DFT results

formula & symmetry & case & functional & remark & E_surf [J m⁻²] \\
\hline
Hf2TlC & P63/mmc & (10-10) surface, 14.3 Å film & MS-PBEl & doubtful: it includes the strain energy of another functional's geometry & 2.31 \\
(010)-oriented monoclinic Ag2SiSe3 surface & P21/c & 3.4 Å film & r²SCAN+rVV10 & doubtful: it includes the strain energy of another functional's geometry & 0.36 \\
(010)-oriented monoclinic W4Mo2C3 surface & Cm & 13.5 Å film & MACE-MPA-0 (machine-learned potential) & - & 3.32 \\
(001)-oriented monoclinic Co3Pt4Ni2 surface & C2/m & 15.0 Å film & EAM (force field) & - & 2.61 \\